DFT results

According to r2SCAN meta-GGA, chalcopyrite-type zinc silicon phosphide has a square root of the per-axis mean-square displacement (MSD) of Zn at 0 K of 0.045 angstrom, a square root of the per-axis mean-square displacement (MSD) of Si at 0 K of 0.047 angstrom and a square root of the per-axis mean-square displacement (MSD) of P at 0 K of 0.047 angstrom.
At the r²SCAN+U level, ZnNiGaO4 (space group C2/c, no. 15) shows a square root of the per-axis mean-square displacement (MSD) of Zn at 0 K of 0.040 angstrom, a square root of the per-axis mean-square displacement (MSD) of Ni at 0 K of 0.034 angstrom, a square root of the per-axis mean-square displacement (MSD) of Ga at 0 K of 0.036 angstrom and a square root of the per-axis mean-square displacement (MSD) of O at 0 K of 0.051 angstrom.
According to r²SCAN+U, MnPtGeO6 (space group P-31c) has a square root of the per-axis mean-square displacement (MSD) of Mn at 0 K of 0.034 angstrom, a square root of the per-axis mean-square displacement (MSD) of Pt at 0 K of 0.024 angstrom, a square root of the per-axis mean-square displacement (MSD) of Ge at 0 K of 0.032 angstrom and a square root of the per-axis mean-square displacement (MSD) of O at 0 K of 0.050 angstrom.
According to r²SCAN+rVV10, Y6PdBr10 (space group P-1, no. 2) has a square root of the per-axis mean-square displacement (MSD) of Y at 0 K of 0.042 angstrom, a square root of the per-axis mean-square displacement (MSD) of Pd at 0 K of 0.036 angstrom and a square root of the per-axis mean-square displacement (MSD) of Br at 0 K of 0.053 angstrom.
At the r²SCAN+U level, LaMn3Cr4O12 (space group Im-3, no. 204) shows a square root of the per-axis mean-square displacement (MSD) of La at 0 K of 0.031 angstrom, a square root of the per-axis mean-square displacement (MSD) of Mn at 0 K of 0.040 angstrom, a square root of the per-axis mean-square displacement (MSD) of Cr at 0 K of 0.034 angstrom and a square root of the per-axis mean-square displacement (MSD) of O at 0 K of 0.052 angstrom.
According to r²SCAN+rVV10, NaSn2Cl5 (space group Pnnm, no. 58) has a square root of the per-axis mean-square displacement (MSD) of Na at 0 K of 0.078 angstrom, a square root of the per-axis mean-square displacement (MSD) of Sn at 0 K of 0.048 angstrom and a square root of the per-axis mean-square displacement (MSD) of Cl at 0 K of 0.066 angstrom.
At the r2SCAN meta-GGA level, AgMg2AlS4 (space group I-42m) shows a square root of the per-axis mean-square displacement (MSD) of Ag at 0 K of 0.054 angstrom, a square root of the per-axis mean-square displacement (MSD) of Mg at 0 K of 0.060 angstrom, a square root of the per-axis mean-square displacement (MSD) of Al at 0 K of 0.052 angstrom and a square root of the per-axis mean-square displacement (MSD) of S at 0 K of 0.054 angstrom.
At the r2SCAN meta-GGA level, SrHg2O2Cl2 (space group P2_1/c, no. 14) shows a square root of the per-axis mean-square displacement (MSD) of Sr at 0 K of 0.045 angstrom, a square root of the per-axis mean-square displacement (MSD) of Hg at 0 K of 0.037 angstrom, a square root of the per-axis mean-square displacement (MSD) of O at 0 K of 0.059 angstrom and a square root of the per-axis mean-square displacement (MSD) of Cl at 0 K of 0.063 angstrom.
At the r2SCAN meta-GGA level, RbSm2CuS4 (space group Cmcm, no. 63) shows a square root of the per-axis mean-square displacement (MSD) of Rb at 0 K of 0.050 angstrom, a square root of the per-axis mean-square displacement (MSD) of Sm at 0 K of 0.035 angstrom, a square root of the per-axis mean-square displacement (MSD) of Cu at 0 K of 0.052 angstrom and a square root of the per-axis mean-square displacement (MSD) of S at 0 K of 0.052 angstrom.
At the r2SCAN meta-GGA level, Ba2Mg2CuP3 (space group P6_3/mmc, no. 194) shows a square root of the per-axis mean-square displacement (MSD) of Ba at 0 K of 0.039 angstrom, a square root of the per-axis mean-square displacement (MSD) of Mg at 0 K of 0.057 angstrom, a square root of the per-axis mean-square displacement (MSD) of Cu at 0 K of 0.051 angstrom and a square root of the per-axis mean-square displacement (MSD) of P at 0 K of 0.052 angstrom.
At the r2SCAN meta-GGA level, MgSnTeO6 (space group P-31c, no. 163) shows a square root of the per-axis mean-square displacement (MSD) of Mg at 0 K of 0.055 angstrom, a square root of the per-axis mean-square displacement (MSD) of Sn at 0 K of 0.032 angstrom, a square root of the per-axis mean-square displacement (MSD) of Te at 0 K of 0.028 angstrom and a square root of the per-axis mean-square displacement (MSD) of O at 0 K of 0.052 angstrom.
At the r²SCAN+rVV10 level, HfGeTe (space group P4/nmm) shows a square root of the per-axis mean-square displacement (MSD) of Hf at 0 K of 0.030 angstrom, a square root of the per-axis mean-square displacement (MSD) of Ge at 0 K of 0.039 angstrom and a square root of the per-axis mean-square displacement (MSD) of Te at 0 K of 0.033 angstrom.
According to r2SCAN meta-GGA, CsBiO2 (space group C2/c, no. 15) has a square root of the per-axis mean-square displacement (MSD) of Cs at 0 K of 0.048 angstrom, a square root of the per-axis mean-square displacement (MSD) of Bi at 0 K of 0.038 angstrom and a square root of the per-axis mean-square displacement (MSD) of O at 0 K of 0.068 angstrom.
At the r2SCAN meta-GGA level, Ba3Cr2S6 (space group R-3c, no. 167) shows a square root of the per-axis mean-square displacement (MSD) of Ba at 0 K of 0.040 angstrom, a square root of the per-axis mean-square displacement (MSD) of Cr at 0 K of 0.043 angstrom and a square root of the per-axis mean-square displacement (MSD) of S at 0 K of 0.052 angstrom.
According to r²SCAN+rVV10, Ba3Sc2S6 (space group I4/mmm, no. 139) has a square root of the per-axis mean-square displacement (MSD) of Ba at 0 K of 0.041 angstrom, a square root of the per-axis mean-square displacement (MSD) of Sc at 0 K of 0.045 angstrom and a square root of the per-axis mean-square displacement (MSD) of S at 0 K of 0.059 angstrom.
At the r2SCAN meta-GGA level, ErAgW2O8 (space group C2/m, no. 12) shows a square root of the per-axis mean-square displacement (MSD) of Ag at 0 K of 0.052 angstrom, a square root of the per-axis mean-square displacement (MSD) of Er at 0 K of 0.031 angstrom, a square root of the per-axis mean-square displacement (MSD) of W at 0 K of 0.028 angstrom and a square root of the per-axis mean-square displacement (MSD) of O at 0 K of 0.056 angstrom.
According to r2SCAN meta-GGA, YMn8Fe4 (space group Cm, no. 8) has a square root of the per-axis mean-square displacement (MSD) of Y at 0 K of 0.039 angstrom, a square root of the per-axis mean-square displacement (MSD) of Mn at 0 K of 0.043 angstrom and a square root of the per-axis mean-square displacement (MSD) of Fe at 0 K of 0.041 angstrom.
According to r²SCAN+U, ZnCoPdO4 (space group Imma, no. 74) has a square root of the per-axis mean-square displacement (MSD) of Zn at 0 K of 0.041 angstrom, a square root of the per-axis mean-square displacement (MSD) of Co at 0 K of 0.040 angstrom, a square root of the per-axis mean-square displacement (MSD) of Pd at 0 K of 0.029 angstrom and a square root of the per-axis mean-square displacement (MSD) of O at 0 K of 0.052 angstrom.
According to r2SCAN meta-GGA, Sc2Ni2Sn (space group P4/mbm, no. 127) has a square root of the per-axis mean-square displacement (MSD) of Sc at 0 K of 0.047 angstrom, a square root of the per-axis mean-square displacement (MSD) of Ni at 0 K of 0.048 angstrom and a square root of the per-axis mean-square displacement (MSD) of Sn at 0 K of 0.037 angstrom.
At the r2SCAN meta-GGA level, SrZn2O3 (space group Immm) shows a square root of the per-axis mean-square displacement (MSD) of Sr at 0 K of 0.042 angstrom, a square root of the per-axis mean-square displacement (MSD) of Zn at 0 K of 0.041 angstrom and a square root of the per-axis mean-square displacement (MSD) of O at 0 K of 0.059 angstrom.
At the r2SCAN meta-GGA level, Y2In (space group P6_3/mmc, no. 194) shows a square root of the per-axis mean-square displacement (MSD) of Y at 0 K of 0.045 angstrom and a square root of the per-axis mean-square displacement (MSD) of In at 0 K of 0.041 angstrom.
At the r2SCAN meta-GGA level, CaRu2O6 (space group Pnma, no. 62) shows a square root of the per-axis mean-square displacement (MSD) of Ca at 0 K of 0.047 angstrom, a square root of the per-axis mean-square displacement (MSD) of Ru at 0 K of 0.030 angstrom and a square root of the per-axis mean-square displacement (MSD) of O at 0 K of 0.054 angstrom.
According to r2SCAN meta-GGA, α-Li2MnSnS4 has a square root of the per-axis mean-square displacement (MSD) of Li at 0 K of 0.094 angstrom, a square root of the per-axis mean-square displacement (MSD) of Mn at 0 K of 0.052 angstrom, a square root of the per-axis mean-square displacement (MSD) of Sn at 0 K of 0.040 angstrom and a square root of the per-axis mean-square displacement (MSD) of S at 0 K of 0.057 angstrom.
According to r²SCAN+U, KCoO2 (space group P4/nmm) has a square root of the per-axis mean-square displacement (MSD) of K at 0 K of 0.058 angstrom, a square root of the per-axis mean-square displacement (MSD) of Co at 0 K of 0.040 angstrom and a square root of the per-axis mean-square displacement (MSD) of O at 0 K of 0.060 angstrom.
At the r2SCAN meta-GGA level, GeB3 (space group Imma, no. 74) shows a square root of the per-axis mean-square displacement (MSD) of Ge at 0 K of 0.037 angstrom and a square root of the per-axis mean-square displacement (MSD) of B at 0 K of 0.051 angstrom.
According to r²SCAN+rVV10, K2Mg3Cl8 (space group C2/m, no. 12) has a square root of the per-axis mean-square displacement (MSD) of K at 0 K of 0.066 angstrom, a square root of the per-axis mean-square displacement (MSD) of Mg at 0 K of 0.062 angstrom and a square root of the per-axis mean-square displacement (MSD) of Cl at 0 K of 0.061 angstrom.
According to r2SCAN meta-GGA, ordered Ag2Te0.5S2.5 (space group I4/m, no. 87) has a square root of the per-axis mean-square displacement (MSD) of Ag at 0 K of 0.046 angstrom, a square root of the per-axis mean-square displacement (MSD) of Te at 0 K of 0.037 angstrom and a square root of the per-axis mean-square displacement (MSD) of S at 0 K of 0.062 angstrom.
According to r2SCAN meta-GGA, MgCd2S3 (space group Cmc21) has a square root of the per-axis mean-square displacement (MSD) of Mg at 0 K of 0.060 angstrom, a square root of the per-axis mean-square displacement (MSD) of Cd at 0 K of 0.046 angstrom and a square root of the per-axis mean-square displacement (MSD) of S at 0 K of 0.054 angstrom.
At the r2SCAN meta-GGA level, Li3Sr2TaN4 (space group Pnnm, no. 58) shows a square root of the per-axis mean-square displacement (MSD) of Li at 0 K of 0.082 angstrom, a square root of the per-axis mean-square displacement (MSD) of Sr at 0 K of 0.042 angstrom, a square root of the per-axis mean-square displacement (MSD) of Ta at 0 K of 0.028 angstrom and a square root of the per-axis mean-square displacement (MSD) of N at 0 K of 0.060 angstrom.
At the r2SCAN meta-GGA level, europium stannate pyrochlore shows a square root of the per-axis mean-square displacement (MSD) of Eu at 0 K of 0.031 angstrom, a square root of the per-axis mean-square displacement (MSD) of Sn at 0 K of 0.029 angstrom and a square root of the per-axis mean-square displacement (MSD) of O at 0 K of 0.055 angstrom.
According to r²SCAN+rVV10, Cu2InGaTe4 (space group I-4) has a square root of the per-axis mean-square displacement (MSD) of Cu at 0 K of 0.052 angstrom, a square root of the per-axis mean-square displacement (MSD) of In at 0 K of 0.042 angstrom, a square root of the per-axis mean-square displacement (MSD) of Ga at 0 K of 0.046 angstrom and a square root of the per-axis mean-square displacement (MSD) of Te at 0 K of 0.039 angstrom.
According to r2SCAN meta-GGA, tetracalcium trialuminate (space group I-43m, no. 217) has a square root of the per-axis mean-square displacement (MSD) of Ca at 0 K of 0.050 angstrom, a square root of the per-axis mean-square displacement (MSD) of Al at 0 K of 0.045 angstrom and a square root of the per-axis mean-square displacement (MSD) of O at 0 K of 0.060 angstrom.